AuCa2P2Pt in #38 | HSEsol | volume 20 A^3/atom
NbPbRh in #216 | SevenNet-l3i5+D3(BJ) (machine-learned potential) | E_f 0.0 eV per atom